At the HSE06 level, orthorhombic BaH$_{2}$At (Fmmm) shows a calculated band gap of 3.7 eV. According to r2SCAN shifted to the HSE06 gap, rhombohedral Cu$_{3}$VSeS$_{3}$ (R3m) has a refractive index at 589 nm (across c) of 3.12 and a refractive index at 589 nm (along c) of 3.18. According to r2SCAN, tetragonal Sr$_{2}$Rh$_{3}$PtGe$_{4}$ (P$\bar{4}$m2) has a bulk modulus of 113 GPa. According to r2SCAN, monoclinic Nb$_{2}$VC$_{2}$ (C2/m) (remark: metallic, and in good metals electrons carry most of the heat) has an electronic thermal conductivity by Wiedemann Franz at 300 K of 28 W/(m K), a bulk over shear modulus of 1.70, a longitudinal sound speed of 7.69 km/s, a transverse sound speed of 4.42 km/s, a mean sound speed of 4.91 km/s, a Debye temperature of 635 K and a minimum lattice thermal conductivity of 1.7 W/(m K). At the r2SCAN level, monoclinic Sr$_{2}$PtAmO$_{6}$ (P2$_{1}$/c) shows an electron density of states mass of 6.6 m_e, an effective density of conduction states at 300 K of 4.2e+20 per cm³, a distance to the next conduction band of its spin of 0.00 eV, a distance to the conduction bottom of the other spin of 1.58 eV, a hole mass of 2.8 m_e and a hole density of states mass of 4.8 m_e. At the r2SCAN level, hexagonal ZrNb$_{2}$ (P6$_{3}$/mmc) shows a states at the Fermi level of 1.36 per eV per atom. According to r2SCAN+rVV10, trigonal C$_{2}$H$_{5}$CuINS (P31c) has a gap slope with pressure of -107 meV/GPa, a calculated gap slope with log volume of 1.87 eV, a calculated least direct gap slope with log volume of 1.87 eV and a hydrostatic bulk modulus of 17.4 GPa. According to r2SCAN, tetragonal BaAg$_{4}$Au$_{8}$ (I4/mmm) has a nearest neighbours (Ag–Au) of 2.78 Å, a nearest neighbours (Au–Au) of 2.83 Å and a nearest neighbours (Ba–Au) of 3.33 Å. At the r2SCAN level, Y4P3Se (I4/mmm) shows an interband ε2 (3 eV) of 7.9 and an interband ε2 (5 eV) of 8.3. According to r2SCAN, tetragonal ScCo$_{2}$RhC (P4/mmm) has a states at the Fermi level of 0.19 per eV per atom. At the r2SCAN+rVV10 level, tetragonal La$_{8}$Sb$_{5}$Se (I$\bar{4}$) shows a states at the Fermi level per eV per atom of its element (La 5d) of 1.52, a states at the Fermi level per eV per atom of its element (La 4f) of 0.15, a states at the Fermi level per eV per atom of its element (Sb 5s) of 0.010, a states at the Fermi level per eV per atom of its element (Sb 5p) of 0.19 and a states at the Fermi level per eV per atom of its element (Se 4p) of 0.10. At the r2SCAN+U level, trigonal RbCaUCl$_{6}$ (P$\bar{3}$1c) shows a net moment of 0.3 μB per atom. According to r2SCAN, rhombohedral ScCu$_{4}$ZnAl$_{2}$ (R$\bar{3}$m) has a field gradient Vzz (Sc) of -1.77 ×10²¹ V/m², a field gradient's asymmetry (Sc) of 0.00, a quadrupole coupling size (Sc) of 9.41 MHz, a highest NQR line (Sc) of 2.02 MHz, a field gradient Vzz (Zn) of 0.07 ×10²¹ V/m² and a field gradient's asymmetry (Zn) of 0.00. According to r2SCAN, orthorhombic cesium monofluorophosphate (Pnma) has an electrons per atom (filled shells, Cs 5p) of 5.9, a band centre from the valence band top (filled shells, Cs 5p) of -6.44 eV, an electrons per atom (filled shells, P 3p) of 1.1, a band centre from the valence band top (filled shells, P 3p) of -4.40 eV, an electrons per atom (filled shells, O 2p) of 5.1 and a band centre from the valence band top (filled shells, O 2p) of -2.00 eV. At the r2SCAN level, monoclinic RaSrHfZrO$_{6}$ (P2$_{1}$/m) shows an energy of formation of -3.6 eV per atom. At the r2SCAN level, orthorhombic ZrCu$_{2}$Ga$_{3}$ (Cmmm) shows an interband ε2 (0.5 eV) of 43, an interband ε2 (0.75 eV) of 25, an interband ε2 (1 eV) of 22, an interband ε2 (1.25 eV) of 21, an interband ε2 (1.5 eV) of 19 and an interband ε2 (2 eV) of 19.